Within r2SCAN meta-GGA, KHgN3O6 [R3, #146] is found to have an elastic-constant Debye temperature TD of 193.2 K. SrCuO2 [P4/mmm] (on the lattice of SrAgO2) was studied in r2SCAN meta-GGA, where its elastic-constant Debye temperature TD equals 393.3 K. MoPdSi [Pnma, #62] was studied in DFT (PBEsol), where its elastic-constant Debye temperature TD equals 412.5 K. Within MACE-MPA-0 (machine-learned potential), Cr2GaN [R3m, #160] is found to have an elastic-constant Debye temperature TD of 481.6 K. NaLiNb2Se4 [P-3m1, #164] was studied in DFT (PBEsol), where its elastic-constant Debye temperature TD equals 349.3 K. Within HSE06 hybrid DFT, TiNi5 [Cmmm, #65] is found to have an elastic-constant Debye temperature TD of 485.7 K. La3Al4Ge2 [C2/m, #12] was studied in r2SCAN meta-GGA, where its elastic-constant Debye temperature TD equals 374.3 K. BaPbPCl [R3m, #160] was studied in r2SCAN meta-GGA, where its elastic-constant Debye temperature TD equals 160.8 K. Within r2SCAN meta-GGA, Rh2Sn3Pb [Fmm2, #42] is found to have an elastic-constant Debye temperature TD of 261.8 K. PtPd2Al [P4/mmm, #123] (in the PtPd2In lattice) was studied in r2SCAN meta-GGA, where its elastic-constant Debye temperature TD equals 264.3 K. Within r2SCAN meta-GGA, Sc4PbAsTe2 [P2/m] is found to have an elastic-constant Debye temperature TD of 302.7 K. Within r2SCAN meta-GGA, Na2HgSnSSe3 [Cm, #8] is found to have an elastic-constant Debye temperature TD of 129.4 K. KSbF4 [C2, #5] was studied in DFT (PBEsol), where its elastic-constant Debye temperature TD equals 175.2 K. Within DFT (PBEsol), ordered GaSb0.25P0.75 [P63mc, #186] is found to have an elastic-constant Debye temperature TD of 367.0 K. Within PET-OMat-S (machine-learned potential), Ga4AlB3As8 [Pmm2, #25] is found to have an elastic-constant Debye temperature TD of 389.1 K. YCu4Ga [Cmmm] was studied in DFT (PBEsol), where its elastic-constant Debye temperature TD equals 357.8 K.